Calculated properties

Crystal  Space group  System  Functional  Result  experiment
rhombohedral BaPdAgZn  R3m, no. 160  -  r²SCAN  cell parameter a 4.516 angstrom; c-axis length 16.87 angstrom; crystallographic density Dx 6.974 g cm⁻³; mean distance to the closest neighbouring atom 2.810 angstrom; average nearest-neighbor distance around Ag (CN = 6) 2.745 angstrom  -
Ti2Co3Al2  R3m  -  r²SCAN  cell parameter a 2.772 angstrom; c-axis length 42.61 angstrom; crystallographic density Dx 5.738 g cm⁻³; mean distance to the closest neighbouring atom 2.530 angstrom; shortest interatomic distance 2.508 angstrom  -
orthorhombic zinc germanium nitride  -  Nb atom occupying a Zn lattice site, site fraction 1/8  PBEsol  cell parameter a 5.502 angstrom; cell length b 6.489 angstrom; c-axis length 5.209 angstrom; average distance from the dopant site to its 4 nearest neighbors 2.100 angstrom; change in cell volume per atom 2.727 %  -
wolframite-type magnesium molybdate  -  Ge atom occupying an O lattice site (next to 1 Mg and 2 Mo), site fraction 1/16  HSE06  cell parameter a 4.911 angstrom; cell length b 5.746 angstrom; c-axis length 5.306 angstrom; average distance from the dopant site to its 3 nearest neighbors 1.843 angstrom; change in cell volume per atom 11.80 %  -
Al2TeSe4  I4/m  -  r²SCAN  cell parameter a 7.686 angstrom; c-axis length 6.365 angstrom  -
Ba3FeN3  P63/m  -  PBEsol  cell parameter a 7.906 angstrom; c-axis length 5.528 angstrom  -
hexagonal ordered In₀.₅Ga₀.₅S₀.₅Te₀.₅  P6̄m2, no. 187  Sb atom occupying a Te lattice site, site fraction 1/8  r2SCAN+D3(BJ)  cell parameter a 3.917 angstrom; c-axis length 16.92 angstrom; average distance from the dopant site to its 3 nearest neighbors 2.814 angstrom; change in cell volume per atom -0.735 %  -
PdS2  Pnnm  -  r²SCAN  cell parameter a 4.821 angstrom; cell length b 5.749 angstrom; c-axis length 3.845 angstrom; crystallographic density Dx 5.314 g cm⁻³; mean distance to the closest neighbouring atom 2.160 angstrom; average nearest-neighbor distance around Pd (CN = 6) 2.518 angstrom  PdS2 (orthorhombic, Pbca): density = 4.71 g/cm³
tetragonal ruthenium dioxide  P4₂/mnm, no. 136  -  r²SCAN  cell parameter a 4.483 angstrom; c-axis length 3.112 angstrom; crystallographic density Dx 7.064 g cm⁻³; mean distance to the closest neighbouring atom 1.936 angstrom; shortest interatomic distance 1.936 angstrom  a = 4.51, c = 3.11 Å (tetragonal), density = 6.97 g/cm³ (rutile)
tetragonal Cs₂SnBr₄I₂  I4/mmm, no. 139  -  HSE06  cell parameter a 8.173 angstrom; c-axis length 11.23 angstrom; crystallographic density Dx 4.241 g cm⁻³; mean distance to the closest neighbouring atom 2.991 angstrom; shortest interatomic distance 2.634 angstrom  -
Pb2Sn2Se2STe  Pmm2  -  r²SCAN  cell parameter a 4.327 angstrom; cell length b 6.154 angstrom; c-axis length 8.752 angstrom; crystallographic density Dx 6.907 g cm⁻³; mean distance to the closest neighbouring atom 2.958 angstrom; average nearest-neighbor distance around S (CN = 6) 2.998 angstrom  -
cubic cesium manganese chloride  Pm3̄m, no. 221  Sr atom occupying a Mn lattice site, site fraction 1/8  r²SCAN  cell parameter a 5.173 angstrom; average distance from the dopant site to its 6 nearest neighbors 2.775 angstrom; change in cell volume per atom 4.595 %  -